DFT results

isolated Cu adatom on Mo(110) whose top layer contains W at a fraction of 1/4; RPBE (remark: the same calculation in r2SCAN+rVV10 missed its lab check on metal adatoms; the added element's arrangement is assumed); energy change on adsorbing an isolated atom on the surface (negative if bound): -2.990 eV
a single Zn adatom on one layer of pseudomorphic Zn on Cu(100); r2SCAN+rVV10 (remark: this method missed its lab check on metal adatoms; the added element's arrangement is assumed); energy change on adsorbing an isolated atom on the surface (negative if bound): -1.045 eV
a single Mo adatom on Ru(0001) with Sb in a quarter of its top layer; r2SCAN+rVV10 (remark: this method missed its lab check on metal adatoms; the program warned about an electronic state; the slab's magnetism may be an artefact; the added element's arrangement is assumed); energy change on adsorbing an isolated atom on the surface (negative if bound): -4.075 eV